When the initial uptake of MoCl5 with no inhibitor on bare Mo(110) versus hydroxylated monoclinic HfO2(-111), with 2.3 terminal OH and 2.3 bridging OH per nm² (precursor pressure of 10 Pa) is calculated with transition-state theory on r2SCAN+rVV10 (no better than guessing on published processes) (remark: this method missed its lab check on sticking probabilities; first steps on ideal surfaces, not a film's selectivity; this approach missed its lab check on selectivity; uptake on Mo(110) may be too high; uptake on crystalline HfO2 may be too high), the log10 of the uptake rate on Mo(110) over that on crystalline HfO2 (250 °C) is 0.0, the log10 of the uptake rate on Mo(110) over that on crystalline HfO2 (400 °C) is 0.0 and the log10 of the uptake rate on Mo(110) over that on crystalline HfO2 (550 °C) is 0.0.